* Nb4AgLa11O28 (Pm, #6): HSE06 magnetization M 0.00 μB per atom